Calculated properties

- Cu₇Fe (I4/mmm): PBEsol density of states within about 0.2 eV of the Fermi level 0.595 states/eV per atom, spin polarisation near the Fermi level -55.44 %, shear modulus (Hill average) 60.44 GPa, Young's modulus (Hill average) 161.8 GPa, elastic constant C11 211.2 GPa, elastic constant C12 144.9 GPa
- Ag2CdSnSTe3 (Cm), Cm order with 50% unlike pairs: MS-B86bl calculated band gap 0.2 eV
- WZrN₂ (P6̄), -3% (0001) biaxial strain: r2SCAN lattice constant a 5.115 Å, lattice constant c 5.968 Å, density 11.16 g/cm³, mean distance to the nearest neighbour 2.072 Å, shortest distance from W to its first shell of neighbours 1.972 Å, longest distance from W to its first shell of neighbours 2.136 Å
- Ga₄In₃Sb₆As (Cm): r2SCAN mean distance from the Sb site to its 4 nearest neighbours 2.739 Å
- WTi₃Ta₄ (P4/mmm): PET-OMAD-S (machine-learned potential) (remark: without LO-TO splitting) highest zone-center phonon frequency 219 cm⁻¹
- In₈IrCu₃ (Pm3̄m), at a pressure of 1.5 GPa: SevenNet-0 (machine-learned potential) volume 21 Å³ per atom
- Fe3NiN4 (P-43m): PBEsol calculated band gap 0.0 eV
- LuKTe₂ (P6₃/mmc): PBEsol static dielectric constant 13
- BiAlSe (Cmc2₁): PBEsol formation energy -0.4 eV per atom
- AuMo₃ (Pm3̄n): HSE03 calculated band gap 0.0 eV
- InMn₇N₂ (P4/mmm): PBEsol+DMFT largest lasting moment of a d shell in the paramagnet 2.187 μB, largest instantaneous moment of a d shell 2.858 μB
- N-niobium pentoxide, -1.5% (100) biaxial strain: HSE06 strain normal to the (100) plane 1.524 %
- Zn₂CdMgS₄ (R3m), -1.5% (0001) biaxial strain: PBEsol calculated band gap 1.6 eV
- Pd₅Pt₂Fe₃ (P4/mmm): PBEsol formation energy -0.1 eV per atom
- TaPd2Ni (I4/mmm): PET-OMat-S (machine-learned potential) bulk modulus 217 GPa
- AlGa₃N₃P (R3m): r2SCAN formation energy -0.6 eV per atom